Task: estimate the HSE06 result for cubic rubidium tantalum iodide RbTaI6 (space group F-43m, No. 216).
Answer: calculated electronic band gap 1.58 eV

Q: What does r2SCAN+rVV10 give for BaPtAs2 (space group Cm)?
A: The calculated electronic band gap is 0.00 eV.

Q: What does r2SCAN give for trigonal sodium silver ruthenium fluoride NaAgRuF6 (space group P-31c, No. 163)?
A: The calculated electronic band gap is 0.38 eV.

Q: What does HSE06 give for monoclinic C5H4BrCl2CuN (space group C2/c, No. 15)?
A: The calculated electronic band gap is 3.11 eV.